Simulation summary

Q: What does r2SCAN meta-GGA give for rhombohedral AlCo₃O₆ (space group R3)?
A: The density is 5.88 g cm⁻³, the formation energy with respect to competing phases is 20 meV/atom and the energy of cohesion is 5.26 eV atom⁻¹.

Task: estimate the r2SCAN meta-GGA result for rhombohedral InSc₂TlTe₃Se (space group R3m).
Answer: rigidity modulus 24 GPa and modulus of elasticity 59 GPa

Task: estimate the HSEsol result for hexagonal MoO₃ (space group P6₃).
Answer: net magnetic moment μ 0.00 μ_B/atom

Task: estimate the r2SCAN meta-GGA result for monoclinic Re₄W₃Al₄NaO₂₇ (space group P2₁) (wavelength: 633, thickness: 10).
Answer: red–green coordinate a* 45, b* -22, CIELAB chroma 51, solar absorptivity of a planar surface 45 %, visible light transmittance of a film 10 nm thick 98 % and width of the photon-energy interval showing hyperbolic behaviour 0.28 eV

Q: What does r2SCAN+rVV10 give for the monoclinic Y₂LaC₄ (112) surface (space group C2/m)?
A: The work function is 2.68 eV.

Q: What does r2SCAN+rVV10 give for the hexagonal GaInPtCa₂As₃ (213̄0) surface (space group P6̄m2)?
A: The γ_surf is 1.03 J/m2.

Task: estimate the r2SCAN meta-GGA result for orthorhombic Ga₂NiLa (space group Cmcm).
Answer: cell volume per atom 19.3 Å³/atom

Task: estimate the r2SCAN+rVV10 result for the (101) surface of Tm5S7 (space group C2/m).
Answer: work function 3.94 eV

Task: estimate the r2SCAN meta-GGA result for the orthorhombic InKTe (011) surface (space group Pnma).
Answer: γ_surf 0.20 J/m2

Q: What does r2SCAN meta-GGA give for orthorhombic GaHg₂AgS₄ (space group Pmn2₁)?
A: The cell volume per atom is 23.7 Å³/atom.

Q: What does r2SCAN meta-GGA give for orthorhombic Ni₇Co₅ (space group Cmmm)?
A: The formation enthalpy is 0.00 eV atom⁻¹.

Q: What does r2SCAN+rVV10 give for K6Hf2TiTe6Cl3 (space group P-31m)?
A: The rigidity modulus is 19 GPa and the modulus of elasticity is 47 GPa.

Q: What does r2SCAN meta-GGA give for Ca2Y2Sc2ZrTiO12 (space group Pc)?
A: The optical permittivity ε_opt is 4.52, the lowest optical phonon frequency at Γ is 85 cm-1, the ω_max(Γ) with LO–TO splitting is 744 cm-1 and the average frequency ω_avg of the polar lattice vibrations is 179 cm-1.

Task: estimate the r2SCAN+DMFT at 600 K with a fixed double counting result for Fe3Si (space group Fm-3m) (double counting: fixed, bands: r2scan, kelvin: 600, wavelength: 5000).
Answer: Eg from paramagnetic DMFT optics 0.0 eV, DMFT-calculated reflectivity R at λ = 5000 nm 80 %, optical absorption coefficient α at λ = 5000 nm (DMFT) 22.7 per μm, conductivity spectral weight from 0 to 0.5 eV in DMFT, normalised to its band-theory value 98 %, DMFT solar absorptance of a flat surface 39 % and light transmittance τv (metal film, thickness 10 nm, DMFT) 23 %
Experimentally, Fe3Si (Fm-3m) has a band gap of 0 eV (metallic, no gap).

Q: What does r2SCAN meta-GGA give for BaSr3Ti4O12 (space group I4mm)?
A: The density is 5.34 g cm⁻³, the formation energy with respect to competing phases is 5 meV/atom and the energy of cohesion is 6.45 eV atom⁻¹.

Q: What does r2SCAN meta-GGA give for orthorhombic RhTc₈Ge (space group Amm2)?
A: The cell volume per atom is 14.1 Å³/atom.